Calculated properties

r²SCAN predicts that a monoclinic Ag3In(100) slab (C2/m) (thickness t = 5.0 Å) has a WF of 4.40 eV. rev-vdW-DF2 gives an orthorhombic HfMo(010) slab (Cmmm) (thickness t = 12.3 Å) a WF of 4.19 eV. r²SCAN predicts that a tetragonal Fe6AlAsN2(100) slab (I-42m) (thickness t = 10.4 Å) (remark: doubtful) has a WF of 4.12 eV. PBEsol gives a hexagonal PdNi(11-20) slab (P-6m2) (thickness t = 5.3 Å) a WF of 4.81 eV. SCAN predicts that a two-dimensional structure of 3R-niobium disulphide (3-layer) has a WF of 6.22 eV. r²SCAN predicts that a tetragonal Zr3Si2(100) slab (P4/mbm) (thickness t = 10.7 Å) has a WF of 3.52 eV. PBEsol predicts that a tetragonal FeCoNiAl(110) slab (P4mm) (thickness t = 8.1 Å) has a WF of 4.78 eV. vdW-DF-cx predicts that a hexagonal Cu3Sn(0001) slab (P63/mmc) (thickness t = 8.5 Å) has a WF of 4.49 eV. LDA gives a monoclinic Ni2Au(100) slab (C2/m) (thickness t = 6.5 Å) a WF of 5.32 eV. PBE gives a bcc elemental iron(001) slab (thickness t = 5.7 Å) a WF of 3.96 eV. Measurements on the (001) surface of Fe (Im-3m) find a work function of 4.68 eV (bcc, single crystal, (001) face). rev-vdW-DF2 gives a two-dimensional structure of orthorhombic FeCoSeTe (Pmm2) (2-layer) (remark: doubtful) a WF of 4.02 eV. PBEsol predicts that the (100) surface of OsRuAl4 (C2/m) (12.5 Å film) has a WF of 3.09 eV. LDA predicts that the (110) surface of MnNiZn2 (P4/mmm) (5.6 Å film) has a WF of 4.77 eV. PBEsol predicts that a neutral bromine vacancy defect in a sheet of TiPBr (cell size N_atoms = 36) (remark: doubtful) has a WF of 4.15 eV. PBE gives a MnP-type platinum monosilicide(010) slab (thickness t = 7.2 Å) a WF of 4.90 eV. When PtSi (Pnma) is measured, the work function is 5.4 eV (approximate mid-value of reported values). PBEsol gives phosphorus at the tellurium position (next to 3 Ge and 3 Sb) in a sheet of GeSb2SeTe3 (1 out of 12) (remark: doubtful) a WF of 4.76 eV.